[HSE06 + a hydrogenic model with r2SCAN's band mass] alpha-bismuth selenide, interstitial Si (Siᵢ) (remark: a lower state may be missing; spin-orbit coupling matters here, and is left out; this method missed its lab check): transition level above valence band (+2/+1) = 0.84 eV, transition level below conduction band (+2/+1) = 0.00 eV, transition level above valence band (+1/0) = 0.84 eV, transition level below conduction band (+1/0) = 0.00 eV
[PBEsol on HSE06 geometries] 4H-SiC (P63mc), Be on Si's site, 4H polytype, charge -1, spin 1/2, on the hexagonal site of Si, about Cs symmetry, nucleus: C with 4 Si at 1.88 to 1.90 Å, 2.95 Å from the atom with the most spin: isotropic ¹³C hyperfine coupling a = 7.77 MHz, axial ¹³C hyperfine coupling b (A∥ = a + 2b) = 4.34 MHz, net spin on the atom (in its Voronoi cell) = 0.040 electrons
[LAK on r2SCAN geometries] amorphous oxide with a metal composition of In:Ga:Zn = 3:1:2, Zn atom (bonded to 4 O; 2.99 Å from the defect) at interstitial H (charge -1; as a hydroxyl; nearest metals Zn at 2.6 Å, In at 2.8 Å, Ga at 2.8 Å, In at 2.8 Å and Zn at 2.9 Å) (remark: such values missed their lab check; a learned potential made the glass; it may ionize in a larger cell; metals trap two of the electrons, and in HSE06 such forms are almost never as stable as charge +1): quadrupole coupling C_Q of ⁶⁷Zn = 34.9 MHz
[r2SCAN+rVV10] a single Ru adatom on monolayer h-BN under 3% of biaxial tension: distance to the nearest B atom (at its lowest site) = 2.28 Å, height above the clean surface's outermost atom (at its lowest site) = 1.74 Å, Bader charge (at its lowest site) = 0.25 e, magnitude of its Hirshfeld spin moment (at its lowest site) = 1.85 μB
[r2SCAN-D4//ωB97X-D3(BJ)] the gas-phase reaction MoO2Br2 + SiF(OSiH3)3 → MoO(OSi(OSiH3)3)Br2F, second reactant: a molecular model of a fluoride; surface modeled: silica (remark: not checked against measurements): reaction enthalpy at 298 K = -13.9 kJ/mol
[binary-encounter-Bethe (BEB) theory on G0W0 levels//ωB97X-D3(BJ)] gaseous Se(iPr)Cl, name: chloro(isopropyl)selenium (remark: this method missed its lab check): peak total electron-impact ionization cross section = 16.7 Å²
[HSE06 on r2SCAN geometries] amorphous gallium-zinc oxide (1:2 Ga:Zn), O atom (bonded to 2 Ga and 2 Zn; 2.69 Å from the defect) at an O vacancy (charge +2; the missing O was bonded to 1 Ga and 3 Zn; nearest metals Zn at 2.1 Å, Ga at 2.3 Å, Zn at 2.5 Å, Zn at 2.7 Å and Zn at 2.9 Å) (remark: such values missed their lab check; a learned potential made the glass; includes a lasting rearrangement of the glass): quadrupole coupling C_Q of ¹⁷O = 1.80 MHz
[transition-state theory on r2SCAN+rVV10] single manganese adatom on the bare NiSi(010) surface indexed in the Pnma setting with b as the smallest lattice parameter (remark: this method missed its lab check on barriers; probably depends on the cell's size; the thin slab distorts; the surface is metastable, as it has a lower form): rate per path of hopping in the second easiest direction (25 °C) = 1.4e-11 s⁻¹, rate per path of hopping in the second easiest direction (100 °C) = 7.7e-07 s⁻¹, rate per path of hopping in the second easiest direction (250 °C) = 0.20 s⁻¹, rate per path of hopping in the second easiest direction (400 °C) = 190 s⁻¹
[DFT (r2SCAN)] C-substituted InSb (F-43m, 1.56% C occupancy on the In site, 2.3×10²⁰ cm⁻³), periodically arranged neutral impurities, cell dimensions from r2SCAN+rVV10 for the undoped crystal, no spin-orbit interaction (remark: not checked against measurements; the conduction band edge is ill-defined): shift on doping of the lowest level into which the conduction band edge splits = -0.449 eV, spectral weight of the lowest level into which the conduction band edge splits = 45 %, shift on doping of the second-lowest level into which the conduction band edge splits = 0.277 eV, spectral weight of the second-lowest level into which the conduction band edge splits = 50 %
[DFT (r2SCAN)] W at the Cu(111)/TaN(0001) coincidence interface with N-terminated WC-type TaN, 0.66 nm² of interface per solute atom, surface cell ratio 4:3, relative rotation 30°, residual TaN strain -0.6% / -0.6% (remark: not checked against measurements; an idealized interface, with no sites tried inside the TaN; the two sides sheared, so it depends on the coverage; the fracture surfaces are metastable): free-surface segregation energy from a substitutional site in bulk Cu (negative if bound) (solute on the TaN fracture surface) = -2.79 eV
[r2SCAN+rVV10//rev-vdW-DF2] surface reaction cyclo[CH(SiI₃)CHCHCHCH]* → (Cp)* + SiI₃* over the (110) surface of tetragonal MoSi₂, Mo/Si-terminated (remark: the same calculation in rev-vdW-DF2 missed its lab check; the path may rise further; only an estimate, as no saddle converged): activation barrier from the adsorbed reactant = 0.22 eV, energy of the transition state relative to the gas-phase reactant = -2.68 eV
[hybrid DFT (HSE06)] interstitial O near the interface of amorphous HfO2 on amorphous In2O3, 3.1 Å into the amorphous HfO2 from interface 1, bonded to 3 Hf at charge 0, bonded to 3 Hf at charge -2 (remark: one site in one model; a metastable level; includes a wider rearrangement of the stack; the defect moves or rebonds away from this site; not converged with the cell's size; its depth differs with its charge; this method missed its lab check): transition level above valence band of amorphous In2O3 (-1/-2) = 0.71 eV, transition level below conduction band of amorphous In2O3 (-1/-2) = 1.33 eV, transition level above valence band of amorphous HfO2 (-1/-2) = 0.97 eV, transition level below conduction band of amorphous HfO2 (-1/-2) = 4.58 eV
[DFT (r2SCAN)] cubic scandium oxide (Ia3̄, cubic), interstitial Co (Coᵢ), at the lowest point of the migration energy curve (remark: not checked against measurements): relaxation volume (charge +1, Fermi level at the valence band top) = 6.1 Å³, relaxation volume (charge +1, Fermi level at the conduction band bottom) = 7.4 Å³
[r2SCAN on r2SCAN+rVV10 geometries] clean InP(110) slab, F atom (bonded to In of the surface) of reacted NF3 (split into N (on In and P), 2 × F (on P) and F (on In)), 0.68 nm⁻² coverage (remark: other products may be lower): Bader charge of F (ground state) = -0.74 e, Bader charge of F (with the core hole, counting its charge) = 0.00 e, adsorbate's gain of Bader electrons with the core hole (which overstates the charge transfer) = 0.25
[HSE06 ΔSCF on HSE06+D3(BJ) geometries] a-SiO₂/1L-MoS₂ heterostructure, O atom (bonded to 1 H at 1.38 Å and 1 Si at 1.55 Å with an angle of 134°; 0.0 Å from the defect's centre; 1.5 Å into the amorphous SiO2 from the interface) at an O dangling bond (backed by one Si) (charge -1; 1.5 Å into the amorphous SiO2 from the interface) in a stack (remark: atoms' shifts narrowly missed their lab check; one small model of the interface): core-level O 1s binding-energy shift (relative to the mean line inside the amorphous SiO2 without the defect) = -4.21 eV
[LC-ωPBE-D3(BJ)/SMD//B3LYP-D4] the aqueous cleavage of the Ge-H bond of Ge(SiH3)3-H (a cluster model of SiGe) by NH2O⁻, 3 further explicit waters, etchant at 1 mol/L, associative path (remark: this method missed its lab check; ωB97M-V's barriers for Ge and SiGe are far above those from measured etch rates): Gibbs energy barrier at 25 °C (largest rise from the reactants or any minimum reached first) = 131.6 kJ/mol, log10 of the Eyring rate per bond in s⁻¹ (25 °C, 1 mol/L of etchant) = -10.3